## RuCuZn2 [Fm-3m, cubic]
r2SCAN results
density of states within about 0.4 eV of the Fermi level: 0.425 states/eV per atom

## HfTi2PdNi3P4 [Pm, monoclinic], -2% biaxial strain in the (001) plane
AM05 results
density of states within about 0.4 eV of the Fermi level: 0.370 states/eV per atom

## Ag2SbAsSe4 [Imma, orthorhombic]
HSE06 results
density of states within about 0.4 eV of the Fermi level: 0.074 states/eV per atom

## MnAlGe (manganese aluminum germanide) [Pmmn, orthorhombic], spins 90° spiral
LDA results
density of states within about 0.4 eV of the Fermi level: 0.926 states/eV per atom
largest spin moment on one atom: 0.864 μB
experiment: MnAlGe (Cu2Sb type, P4/nmm): ordered moment 1.7 μB (for Mn, M(I) site)

## CuGeO3 [P21/c]
PBEsol results
density of states within about 0.4 eV of the Fermi level: 0.452 states/eV per atom

## TaSe5 [Cmcm, orthorhombic], at 3 GPa
HISS results
density of states within about 0.4 eV of the Fermi level: 0.258 states/eV per atom

## Nb2VPt [P42/mmc], spins ferromagnetic
PBEsol results
density of states within about 0.4 eV of the Fermi level: 1.161 states/eV per atom
spin polarisation near the Fermi level: 3.46 %
largest spin moment on one atom: 0.193 μB

## Fe3Al2Si4 [Cmcm, orthorhombic]
PBEsol results
density of states within about 0.4 eV of the Fermi level: 0.306 states/eV per atom

## Y4In2O [P2_1/m, monoclinic], +2% biaxial strain in the (001) plane
vdW-DF2 results
density of states within about 0.4 eV of the Fermi level: 0.711 states/eV per atom

## Pd6HfGe4 [P-6m2], on the lattice of Ni6HfGe4
PBEsol results
density of states within about 0.4 eV of the Fermi level: 0.339 states/eV per atom
shear modulus (Hill average): 89.53 GPa
Young's modulus (Hill average): 250.7 GPa
elastic constant C11: 529.7 GPa
elastic constant C12: 393.9 GPa
elastic constant C13: 361.0 GPa

## Sn3Hg3Se2Te4 [Cm, monoclinic]
vdW-DF-C09 results
density of states within about 0.4 eV of the Fermi level: 0.333 states/eV per atom

## In2B4PSb5 [P3m1, trigonal], -1.5% biaxial strain in the (0001) plane
PBEsol results
density of states within about 0.4 eV of the Fermi level: 0.321 states/eV per atom

## L10 PdAu [P4/mmm, tetragonal]
PBEsol results
remark: doubtful
density of states within about 0.4 eV of the Fermi level: 0.948 states/eV per atom

## Ti2Si2O7 [C2/m], +0.75% uniaxial strain along [010]
vdW-DF results
density of states within about 0.4 eV of the Fermi level: 0.428 states/eV per atom
spin polarisation near the Fermi level: 86.10 %
largest spin moment on one atom: 0.901 μB

## MgAgZn2Se4 [Fmm2]
r2SCAN+SOC results
density of states within about 0.4 eV of the Fermi level: 0.496 states/eV per atom

## Zr3W3C5 [Cm, monoclinic], -2% biaxial strain in the (001) plane
LAK results
density of states within about 0.4 eV of the Fermi level: 0.345 states/eV per atom